First-principles data

Calculations on a Sr₃P₂(101̄0) slab [No. 164] (17.6 Å thick layer) with WC (remark: doubtful: it includes the strain energy of another functional's geometry) yield a surface energy σ of 1.1 J m-2.
Calculations on a Sc₂Ba₂Sb₂P(100) slab [No. 139] (7.4 Å thick layer) with hybrid DFT (HSE06) (remark: doubtful: it includes the strain energy of another functional's geometry) yield a surface energy σ of 0.7 J m-2.
With HSE03, we obtain for a Co₂Sc(101̄0) slab [No. 194] (12.4 Å thick layer) (remark: doubtful: it includes the strain energy of another functional's geometry) a surface energy σ of 1.6 J m-2.
With AM05, we obtain for the (0001) surface of CaPd3Au2 [R-3m] (14.0 Å film) (remark: doubtful: it includes the strain energy of another functional's geometry) a surface energy σ of 1.2 J m-2.